First-principles data

clean W(110), surface W atom (bonded to H and 10 W, and to S of the adsorbate; level with the adsorbate-free surface's top heavy atom) beside reacted BuSH (split into C4H9S (on W) and H (on W)), at a coverage of 0.88/nm² by r2SCAN+rVV10 (remark: other products may be lower) => bond length d(W-H) 1.99 Å, smallest bond length d(W–W) 2.73 Å, max. W-W bond distance 3.24 Å, surface–adsorbate W–S bond length 2.40 Å